First-principles data

formula	space group	theory	result
HfPt2Si2	I4/mmm	HSE06 hybrid DFT	lowest Γ-point phonon frequency excluding acoustic modes (imaginary reported as negative) -62.16 cm^-1
rhombohedral NbInO₂	#166	MACE-MPA-0 (machine-learned potential)	G_VRH 42.31 GPa; aggregate Young's modulus Y (VRH) 113.1 GPa; elastic stiffness coefficient c11 176.0 GPa; elastic stiffness coefficient c12 91.55 GPa; elastic stiffness coefficient c13 57.20 GPa; elastic stiffness coefficient c33 285.5 GPa